RPBE ΔSCF on r2SCAN+rVV10 geometries run on clean TiN(100), N atom (bonded to 2 C and Ta; N-C 1.44 to 1.46 Å, N-Ta 2.05 Å) of intact adsorbed Ta(NMe2)5, coverage = 0.86/nm2 (remark: its lab check passed, but had no case like this; the hole is probably overscreened in this small cell) finished: core-level N 1s binding energy (from the Fermi level, calibrated to one measured line) = 398.62 eV, core-level N 1s binding-energy shift (relative to the substrate's own line) = 1.40 eV
r2SCAN-D4//ωB97X-D3(BJ) run on dissociative electron ionisation of an isolated CFClBr molecule into CFBr⁺, atomic chlorine and 2 outgoing electrons (remark: not checked against measurements) finished: thermochemical threshold energy at 0 K = 12.42 eV
r2SCAN meta-GGA run on amorphous In-Ga-Zn oxide (In:Ga:Zn = 1:1:4), Ga atom (bonded to 4 O; 3.00 Å from the defect) at an O vacancy holding one H (charge +1; as H on metal; the missing O was bonded to 1 In and 2 Zn; nearest metals Zn at 1.8 Å, In at 2.0 Å, Zn at 3.0 Å, Zn at 3.1 Å and Ga at 3.1 Å) (remark: not checked against measurements; a learned potential made the glass; without the cell's charged background, about 0.2 eV higher per unit of positive charge; with the core hole its sign may differ) finished: initial-state Ga 1s binding-energy shift (relative to its element's mean in the defect-free film) = 0.11 eV, initial-state Ga 1s binding-energy shift (relative to the same atom without the defect) = 0.02 eV
transition-state theory on ωB97M-V//r2SCAN+rVV10 run on amorphous Si2N2O surface terminated with 1.7 NH2, 3.4 OH and 3.4 NH groups per nm², B2H6 adsorbed, 1.18 nm² supercell, gas pressure 10 Pa (remark: not checked against measurements; one patch of a glass that a learned potential made; the slab has a lower form) finished: log10 of the equilibrium fractional coverage by the intact molecule, ignoring reactions (250 °C) = -7.3
r2SCAN+rVV10 run on Ge(100)-(2×1), with one OH and one H on each dimer, and every OH on the same side of the row, gain peak (mostly the antisymmetric C-H stretch of CH3 bonded to N) in the infrared difference spectrum (after less before, reacting groups only, field normal to the surface, 20 cm-1 line width) of the step O-H* + Hf(NEtMe)4 → O-Hf(NEtMe)3* + HNEtMe, 1.3 nm² cell (remark: the product may have lower forms) finished: harmonic wavenumber = 2986 cm-1
r2SCAN meta-GGA run on zinc-blende SiGe (space group F-43m), complex of F at an interstitial site and O at an interstitial site, ordered alloy, charge state -1 (remark: such values missed their lab check; one k-point can split like atoms by about 0.3 eV; the frozen core may make Si's shifts 10 to 20% too large) finished: initial-state Si 2p binding-energy shift from the perfect crystal (one atom 4.8 Å from the defect's centre) = -0.29 eV, initial-state Si 2p binding-energy shift from the perfect crystal (one atom 5.2 Å from the defect's centre) = -0.45 eV
HSE06 hybrid DFT run on diamond cubic Si (space group Fd-3m), interstitial C next to interstitial H, charge 0, spin 1/2, about C1 symmetry, nucleus: H with 1 C at 1.10 Å, part of the defect, 2.33 Å from the atom with the most spin finished: isotropic ¹H hyperfine coupling a = -1.24 MHz, axial ¹H hyperfine coupling b (A∥ = a + 2b) = 1.34 MHz, net spin on the atom (in its Voronoi cell) = 0.003 electrons
ωB97M-V//ωB97X-D3(BJ) run on reaction SiHBr2I(g) + e⁻ → SiHBr2(g) + I⁻(g) (remark: not checked against measurements) finished: thermochemical threshold energy at 0 K = 0.11 eV